| Crystal | Symmetry | System | experiment | Method | Remark | Result |
|---|---|---|---|---|---|---|
| lithium barium magnesium silicide (Li4BaMgSi2) | Pmm2 | -2.4% biaxial strain parallel to (100) | - | DFT-LDA | doubtful: the average over energy may be far from the value at the Fermi level itself, and can even change the other way | mean density of states in a window of roughly ±0.2 eV centred on EF 0.173 states/eV per atom |
| lutetium zinc indium carbide (Lu6ZnInC2) | P4/mmm | - | - | MACE-MPA-0 (machine-learned potential) | - | E_f -0.47 eV atom⁻¹ |
| C | - | sheet, +2% uniaxial strain in its plane, at right angles to a shortest lattice vector, other dimensions held | - | PET-OMAD-S (machine-learned potential) | - | lowest q = 0 optical phonon frequency ν_opt (minus sign if imaginary) 880.0 cm^-1 |
| ZnGeO2 | P4/nmm | - | - | HSE06@PBE | - | theoretical lowest direct bandgap 3.027 eV |
| ordered Sn0.5Ge0.5O2 | F-43m | - | - | r²SCAN | - | ρ 2.878 g/cc; mean distance to the closest neighbouring atom 1.754 Å; cell parameter a 8.384 Å; Sn-site bond length averaged over the 4 nearest neighbours 1.908 Å |
| ordered SrHf0.5Zr0.5O3 | Pmna | - | - | GGA-PBEsol | - | ρ 6.606 g/cc; mean distance to the closest neighbouring atom 2.158 Å; cell parameter a 5.778 Å; unit-cell edge length b 8.118 Å; c 5.798 Å |
| bcc Cu | - | - | - | GFN1-xTB (tight binding) | - | ΔE vs. FCC 21.00 meV/atom |
| rock-salt RbBr | - | +2% biaxial strain parallel to (001) | unstrained RbBr (rock salt, Fm-3m): band gap 7.2 eV (mostly low-temperature values) | GW (G0W0 from PBE) | - | theoretical VBM–CBM gap 6.67 eV |
| ordered PbHf0.5Ti0.5O3 | I4/m | - | - | GGA-PBEsol | - | volume 12.8 Å³ per atom |
| ordered GaAs0.8Sb0.2 | Cm | - | - | GFN1-xTB (tight binding) | - | θD from elastic constants 265.0 K |
| lithium silver iridium oxide (LiAg3Ir2O6) | C2/m | -3% [010] uniaxial strain | - | GGA-PBE | - | theoretical VBM–CBM gap 0.00 eV |
| strontium hafnium ruthenium oxide (Sr2HfRuO6) | P4/mbm | +1% biaxial strain parallel to (001) | - | DFT-LDA | - | mean density of states in a window of roughly ±0.4 eV centred on EF 0.385 states/eV per atom; elastic strain energy 2.685 meV/atom; mean in-plane stress σ∥ (positive = tensile) 3.655 GPa |
| gallium aluminum oxide (GaAlO3) | Cm | -2% biaxial strain parallel to (001) | - | GGA-PBE | - | mh* (harmonic average over directions) 3.056 m_e; elastic strain energy 9.199 meV/atom; mean in-plane stress σ∥ (positive = tensile) -6.870 GPa |
| LiAsF6 | R-3 | - | - | GGA-PBEsol | - | theoretical VBM–CBM gap 5.28 eV |
| ordered Hf0.5Ti0.5O2 | P21/m | - | - | PET-OMAD-S (machine-learned potential) | - | volume 18.3 Å³ per atom |
| monoclinic ZrO2 | - | -1.6% biaxial strain parallel to (100) | - | GGA-PBE | doubtful | mh* (harmonic average over directions) 2.401 m_e |
| Fe-Co-Ni compound FeCoNi6 | P4/mmm | - | - | PET-OMat-S (machine-learned potential) | - | volume 10.9 Å³ per atom |
| titanium hafnium niobium oxide (TiHf2NbO8) | P2 | - | - | r²SCAN | doubtful: it includes the strain energy of another functional's geometry | E_f -3.45 eV atom⁻¹ |
| yttrium scandium nitride (YSc4N5) | Immm | +1.5% biaxial strain parallel to (001) | - | PET-OMat-S (machine-learned potential) | - | elastic strain energy 7.080 meV/atom; mean in-plane stress σ∥ (positive = tensile) 6.069 GPa |
| GaSbSe3 | R3m | 8 GPa | - | TPSS | - | theoretical VBM–CBM gap 0.00 eV |
| B2NAs | Pm | +4.5% [001]/[010] shear strain | - | GGA-PBEsol | - | mean density of states in a window of roughly ±0.4 eV centred on EF 0.139 states/eV per atom; elastic strain energy 9.197 meV/atom; shear stress σs 6.444 GPa |
| 4H-GeC | - | P63mc starting geometry (form 2) | - | r²SCAN | - | arithmetic mean of the Voigt and Reuss shear moduli 163.2 GPa; Young's modulus (Voigt–Reuss–Hill average) 380.6 GPa; relative total energy (P3m1 phase taken as zero) -0.40 meV/atom; ν_VRH 0.166; empirical-model Hv 24.64 GPa |
| tin nitride (Sn3N4) | P63/m | 20 GPa | - | PET-MAD-S 1.6 (machine-learned potential) | - | volume 14.7 Å³ per atom |
| CuGaO2 | P4/mmm | - | - | PBE+rVV10L | - | mean density of states in a window of roughly ±0.2 eV centred on EF 0.484 states/eV per atom; mean Fermi velocity ⟨vF⟩ 4.050 10⁵ m/s |